Within DFT (r2SCAN), Sr6SeTe5 (C2/m) is found to have a lattice constant a of 8.130 Å, a lattice constant b of 14.08 Å and a lattice constant c of 8.127 Å.

Sb substituting for Te (site 2 of 4) in TaWS2Te2 (P3m1) (1 in 12) was studied in r2SCAN+D3(BJ), where its lattice constant a equals 3.337 Å, its lattice constant c equals 26.92 Å, its mean distance from the doped site to its 3 nearest neighbours equals 2.962 Å and its change in volume per atom equals -1.603 %.